Computed values

[Ni(C10H8N2)(H2O)4]2+ (solvent: water), octahedral, triplet, ligand bound by 2 ring N; ligand, in any protonation state: 2,2′-bipyridine by ωB97M-V/SMD//B3LYP-D4 with no outer waters => intrinsic atomic orbital (IAO) charge of the Ni atom 1.36 e, intrinsic atomic orbital charge on the 2,2′-bipyridine ligand 0.26 e, mean IAO fragment charge per aquo ligand 0.09 e, charge of the most positive hydrogen atom in the intrinsic atomic orbital basis 0.433 e, unpaired spin population on the Ni atom 1.74
lone cobalt adatom on a pseudomorphic Mo monolayer film on Ru(0001) by transition-state theory on PBEsol with r²SCAN+rVV10's prefactor (remark: not checked against measurements; functionals disagree on its spin; the added element's arrangement is assumed) => single-path hopping rate in the most favourable direction at 25 °C 1.7e+07 s⁻¹, single-path hopping rate in the most favourable direction at 100 °C 2e+08 s⁻¹, single-path hopping rate in the most favourable direction at 250 °C 3.3e+09 s⁻¹, single-path hopping rate in the most favourable direction at 400 °C 1.6e+10 s⁻¹
gaseous CH3OCH2C(CH3)2 by ωB97M-V//ωB97X-D3(BJ) (remark: not checked against measurements) => AEA (anion consists of loosely bound fragments) 1.10 eV
amorphous InGaZnO4, In atom (bonded to 6 O; to 5 O without the defect; 3.55 Å from the defect) at an O vacancy (charge +2; the missing O was bonded to 2 In and 1 Zn; nearest metals In at 2.2 Å, Ga at 2.4 Å, Zn at 2.7 Å, Ga at 3.0 Å and In at 3.0 Å) by HSE06 on r²SCAN geometries (remark: such values missed their lab check, which had only other elements; a learned potential made the glass) => ¹¹⁵In quadrupolar coupling constant C_Q -162 MHz
amorphous In-Ga oxide (In:Ga = 1:2), O atom (bonded to 3 Ga at 1.91 to 1.93 Å), defect-free, quenched sample 2 by LAK on r²SCAN geometries (remark: such values missed their lab check; a learned potential made the glass) => nuclear quadrupole coupling constant C_Q of ¹⁷O 5.45 MHz
initially bare Al(100), after adsorbing 25.1 O per nm², removal of one surface atom as AlO(g), 1.27 nm² cell by r²SCAN+rVV10 (remark: not checked against measurements; a rebuilt layer, which a real surface needn't reach; an upper bound) => E_removal (easiest site found, any ligands from the surface) 8.25 eV
aniline adsorbed on hydroxylated bixbyite Y2O3(111), with 3.1 bridging OH per nm², coverage 0.52 per nm², intact by r²SCAN+rVV10 (remark: a bond of the surface opens) => net charge of the adsorbed species by Bader partitioning -0.03 e, E_vac(after adsorption) − E_vac(before adsorption) 0.00 eV
ZrO2 (polar orthorhombic, No. 29) doped with Lu and Nb on 6.25% and 6.25% of the cation sites respectively, stress-free, one quasi-random Zr28Lu2Nb2O64 cell by DFT-LDA => mean static relative permittivity at constant strain 25.1, long-axis (a) static dielectric constant, strain-clamped 21.8, κ along b (static, fixed strain) 27.5, static relative permittivity εr along the polar c-axis at constant strain 25.9